DFT results

amorphous In-Ga oxide (In:Ga = 3:1), O atom (bonded to 4 In; to 3 In and 1 Ga without the defect; 3.07 Å from the defect) at an O vacancy with one H 2.3 Å away (charge -1; as H on metal; the missing O was bonded to 4 In; the metals nearest to the vacant site are Ga at 1.6 Å, In at 2.2 Å, In at 2.3 Å, In at 2.6 Å and In at 3.7 Å) | DFT-r2SCAN (remark: not checked against measurements; a learned potential made the glass; it may ionize in a larger cell; metals trap two of the electrons, and in HSE06 such forms are almost never as stable as charge +1; without the cell's charged background, about 0.2 eV higher per unit of positive charge; with the core hole its sign may differ) | initial-state O 1s binding-energy shift (relative to its element's mean in the defect-free film): -0.17 eV | initial-state O 1s binding-energy shift (relative to the same atom without the defect): -0.20 eV
Al(C2H5)Cl(ads) → AlCl(ads) + C2H5(ads) on Al/Cu-terminated θ CuAl2(101) | optB88-vdW//rev-vdW-DF2 (remark: the same calculation in rev-vdW-DF2 missed its lab check) | activation barrier from the adsorbed reactant: 0.82 eV
amorphous InGaZnO4 surface with 6.9 OH groups per nm², band of the Ga-O stretch of OH bonded to Ga (the lower in wavenumber of 2 such; one mode per cell) at the reacting site after the step O-H* + O-AlMe2* → (O)2AlMe* + CH4 (earlier: AlMe3 monomer binds at O-H and loses Me as CH4), 1.2 nm² surface cell | r2SCAN+rVV10 (remark: such values missed their lab check in r2SCAN+rVV10; one small patch, and a learned potential made the glass; noisy force constants; the product may have lower forms) | harmonic wavenumber: 629 cm-1 | harmonic wavenumber with D in place of H: 641 cm-1
HCHO on the Rh(111) surface at a hexafluoroacetylacetonate precoverage of 1.3 nm⁻², 1.57 nm² cell, hfac: hexafluoroacetylacetonate | rev-vdW-DF2 (remark: this method missed its lab check on clean surfaces; the clean surface's cell may differ in width) | change in adsorption energy from the clean surface (positive if weaker): -0.07 eV
the gas-phase ligand exchange AlH2F + SiH4 → AlH3 + SiH3F | transition-state theory with Eckart tunneling on PW6B95-D3(BJ)//ωB97X-D3(BJ) (remark: not checked against measurements) | log10 of the rate constant in cm³ molecule⁻¹ s⁻¹ (100 °C, high-pressure limit): -19.8 | log10 of the rate constant in cm³ molecule⁻¹ s⁻¹ (200 °C, high-pressure limit): -18.3 | log10 of the rate constant in cm³ molecule⁻¹ s⁻¹ (300 °C, high-pressure limit): -17.2 | log10 of the rate constant in cm³ molecule⁻¹ s⁻¹ (400 °C, high-pressure limit): -16.5
clean, 2×1-reconstructed (001) face of germanium, band of the Ge-H stretch of GeH bonded to three Ge (one mode per cell) at the reacting site after the step AsH3(g) → AsH2* + H* (at the two atoms of one dimer (bare Ge and bare Ge)), 2.6 nm² surface cell | rev-vdW-DF2 (remark: the product may have lower forms) | mean length of the stretching bonds: 1.559 Å
(101) facet of SiO2 in the α-cristobalite phase capped with 4.9 OCH3 per nm², N atom (in C6H6N; bonded to H and C, and to C of the surface; accepting an H bond from O, donating an H bond to O) of reacted aniline (split into C7H9N (with CH3 from the slab, with no bond to the surface) and H (on O)), adsorbed at an areal density of 0.61/nm² | r2SCAN ΔSCF on r2SCAN+rVV10 geometries (remark: its lab check passed, but had no case like this; other products may be lower) | core-level N 1s binding energy (from the vacuum level of the adsorbate-free surface, calibrated to one measured line): 403.97 eV
AlN, Mg substituting for Al complexed with Ca substituting for Al, charge +1, spin 3/2, about Cs symmetry, nucleus: Al with 4 N at 1.86 to 1.89 Å, 1.86 Å from the atom with the most spin, mean of 2 alike | PBEsol on HSE06 geometries (remark: a state with opposed spins is lower; the ground state is unsure) | quadrupole coupling eQVzz/h of ²⁷Al: -3.13 MHz | net spin on the atom (in its Voronoi cell): 0.001 electrons
hydroxylated monoclinic HfO2(-111), with 2.3 terminal OH and 2.3 bridging OH per nm², surface O atom (bonded to Hf, and to Hf of the adsorbate; 0.1 Å above the adsorbate-free surface's top heavy atom) beside reacted Hf(NEt2)4 (turned into C16H41HfN4 (with H from the slab, on O)), coverage 0.57 per nm² | r2SCAN on r2SCAN+rVV10 geometries (remark: other products may be lower) | Bader charge of O (ground state): -1.25 e | Bader charge of O (with the core hole, counting its charge): -0.76 e
AlCl2 adsorbed on Al/Ir-terminated IrAl(110) precovered with 11.7 F per nm², 1.02 nm² cell | rev-vdW-DF2 (remark: the surface itself rearranges; an adsorbed state may be short-lived; the layer has a lower arrangement that the search missed; may include a further rebuilding of the surface) | shortest bond from adsorbate Cl to surface Ir: 2.59 Å | longest Al-Cl bond length within the adsorbate: 2.31 Å
CH3CH2NH2 adsorbate on the Co/Si-terminated CoSi2(110) facet | optB88-vdW//rev-vdW-DF2 (remark: the same calculation in rev-vdW-DF2 missed its lab check) | adsorption energy (negative if bound): -1.31 eV | formation energy (against CH4(g), NH3(g) and H2(g)): 0.27 eV
a-GaZnO (Ga:Zn = 2:1), O atom (bonded to 2 Ga and 1 Zn at 1.81 to 2.03 Å), defect-free quenched configuration #4 | LAK on r2SCAN geometries (remark: such values missed their lab check; a learned potential made the glass) | quadrupole coupling C_Q of ¹⁷O: 4.69 MHz
Zn_6 cluster on a 1T-SnS2 monolayer, lowest-energy geometry found, no chemical reaction with the support | DFT-PBEsol (remark: the same calculation in r2SCAN+rVV10 missed its lab check) | energy per atom relative to the bulk metal: 0.60 eV | binding energy per atom against free atoms (positive if bound): 0.98 eV | energy to split into adsorbed clusters of 4 and 2 atoms: 0.59 eV | energy to split into adsorbed clusters of 3 and 3 atoms: 0.51 eV
substitutional N on an O site near the amorphous HfO2/amorphous InGaZn4O7 interface, layer: amorphous InGaZn4O7, distance from interface 2: 4.0 Å, bonded atoms: 1 Ga + 2 Zn | DFT-HSE06 (remark: one site in one model; a metastable level; the glass itself may hold the carrier; this method missed its lab check; includes rebonding) | mass-weighted displacement ΔQ between the charge states (+1/0): 12.5 amu^½ Å
N in-diffusion saddle point at the (100)-oriented W surface, 1.2 N/nm², most stable surface site ↔ most stable subsurface site within the top 2.15 Å | rev-vdW-DF2 | vibrational frequency of N in the fixed host (lower of two modes across the path): 615 cm⁻¹ | vibrational frequency of N in the fixed host (higher of two modes across the path): 724 cm⁻¹
c-In2O3, B interstitial, charge state +3 | PBEsol (partly with r2SCAN force constants) + T-matrix (remark: not checked against measurements; the defect's scattering is probably a little low; a charged defect's resonance can depend on the cell's size) | lowest resonant phonon-scattering frequency (sharp or broad, from the scattering phase shifts): 2.6 THz
gaseous WOCl4(thf), name: tetrachlorooxo(tetrahydrofuran)tungsten | ωB97M-V//ωB97X-D3(BJ) | W 5d share of the extra electron's orbital in the relaxed anion: 68 % | Cl 3p share of the extra electron's orbital in the relaxed anion: 29 % | root-mean-square radius of the extra electron's orbital in the relaxed anion: 1.7 Å
Mo_Al substitutional defect near the interface of amorphous Al2O3 on 1L MoS2, 2.3 Å from interface 1 in a-Al2O3, coordinated by 4 O | HISS (remark: one site in one model; shallow levels aren't counted; includes a wider rearrangement of the stack) | stable charge with the Fermi level at the VBM of monolayer MoS2: 3 e | stable charge with the Fermi level at the CBM of monolayer MoS2: 1 e
hydroxylated α-Al2O3(1-102), with 4.1 terminal OH and 4.1 bridging OH per nm², after replacing 8.2 OH per nm² by Br, removal of one surface atom as AlBr3(g), 1.22 nm² supercell | rev-vdW-DF2//r2SCAN+rVV10 (remark: not checked against measurements; a rebuilt layer, which a real surface needn't reach; an upper bound; the starting surface has a lower form) | removal energy (at the easiest site found, with any ligands taken from the surface): 2.92 eV
amorphous silicon oxycarbide with 9% C and no H (modelled as Si42C10O64), reaction Si-C + HBr → Si-Br + H-C of one molecule with one Si-C bond, at one 1.88 Å bond picked for a low transition state, with the attacked Si bonded to 2 O and 2 C, and the leaving C to 4 Si at angles of 87°, 109° and 139° to the bond | PBE0-D3(BJ) on r2SCAN+rVV10 geometries (remark: the glass is a bond-switching model) | calculated gap of the cell at Γ (before the molecule comes): 6.84 eV | calculated gap of the cell at Γ (with the molecule beside it, before it reacts): 6.83 eV | calculated gap of the cell at Γ (at the transition state): 4.65 eV | calculated gap of the cell at Γ (in the product): 6.08 eV
a 5-atom Sn cluster on Ru(0001), with a full layer of H in fcc hollows | r2SCAN+rVV10 (remark: this method missed its lab check; reactions weren't searched for, so a lower one may exist) | energy of a form that breaks surface bonds, relative to the lowest intact form: 0.61 eV
interface-adjacent H interstitial at the coherent Al0.5Ga0.5N/GaN(0001) heterointerface, 2.6 Å into the Al0.5Ga0.5N from interface 2, the N face, (000-1), of GaN against Al0.5Ga0.5N, bonded to 1 Ga + 1 N at charge +1, bonded to 1 Al + 2 Ga at charge -1 | DFT-r2SCAN (remark: one site in one model; one charge is only metastable; the same calculation in HSE06 missed its lab check) | transition level above valence band of GaN (+1/0): 2.90 eV
H substituting for one Ti atom 4.5 Å beneath the Si-terminated (021) surface of C49-TiSi2, axes a < c < b, H sits at the side of the vacancy, whose formation is included | rev-vdW-DF2 (remark: the real surface would probably be partly covered by its own adatoms) | height of H above the clean surface's top atoms: -3.28 Å | displacement of H from the lattice site: 1.94 Å | distance from H to the nearest Si: 1.84 Å | distance from H to the nearest Ti: 1.90 Å | Bader charge of H: -0.48 e | largest displacement of a host atom: 0.16 Å
a-InGaZnO (In:Ga:Zn = 1:1:4), O atom (bonded to 1 In, 1 Ga and 1 Zn; to 1 In, 1 Ga and 2 Zn without the defect; 3.20 Å from the defect) at interstitial H (charge -1; as a hydroxyl; nearest metals Zn at 2.3 Å, Zn at 2.5 Å, Zn at 2.5 Å, Zn at 2.6 Å and Ga at 2.9 Å) | DFT-r2SCAN (remark: not checked against measurements; a learned potential made the glass; it may ionize in a larger cell; metals trap two of the electrons, and in HSE06 such forms are almost never as stable as charge +1; includes a lasting rearrangement of the glass; without the cell's charged background, about 0.2 eV higher per unit of positive charge; with the core hole its sign may differ) | initial-state O 1s binding-energy shift (relative to its element's mean in the defect-free film): -0.24 eV | initial-state O 1s binding-energy shift (relative to the same atom without the defect): -0.62 eV